DFT results

We ran an optimally tuned hybrid (PBE-based, with a spin-orbit correction) on CaLuAgTe3 (Pnma) and found that its theoretical optimally tuned hybrid-functional separation between the lowest direct gap and the fundamental gap is 0.00 eV.

We ran an optimally tuned hybrid (PBE-based, with a spin-orbit correction) on AgAlO2 (P63/mmc) and found that its theoretical optimally tuned hybrid-functional separation between the lowest direct gap and the fundamental gap is 1.20 eV.

When Y2MgTe4 (Fd-3m) is calculated with an optimally tuned hybrid (PBE-based, with a spin-orbit correction), the theoretical optimally tuned hybrid-functional separation between the lowest direct gap and the fundamental gap is 0.00 eV.

When AgYBaTe₃ (Cmcm) is calculated with an optimally tuned hybrid (PBE-based, with a spin-orbit correction), the theoretical optimally tuned hybrid-functional separation between the lowest direct gap and the fundamental gap is 0.39 eV.

We ran an optimally tuned hybrid (PBE-based, with a spin-orbit correction) on LiMgAs (F-43m) and found that its theoretical optimally tuned hybrid-functional separation between the lowest direct gap and the fundamental gap is 0.58 eV.

We ran an optimally tuned hybrid (PBE-based) on CaF₂ (P6/mmm) and found that its theoretical optimally tuned hybrid-functional separation between the lowest direct gap and the fundamental gap is 0.37 eV, its tuned short-range Hartree–Fock exchange fraction is 44.9 % and its Wannier spread Ω of the orbital used for tuning is 0.63 Å².

When Hg₃AgSi₂OF₁₃ (R3m) is calculated with an optimally tuned hybrid (PBE-based, with a spin-orbit correction), the theoretical optimally tuned hybrid-functional separation between the lowest direct gap and the fundamental gap is 0.05 eV.

We ran an optimally tuned hybrid (PBE-based) on Mg₂SiO₄ (P1) and found that its theoretical optimally tuned hybrid-functional separation between the lowest direct gap and the fundamental gap is 0.07 eV, its tuned short-range Hartree–Fock exchange fraction is 33.2 % and its Wannier spread Ω of the orbital used for tuning is 2.41 Å².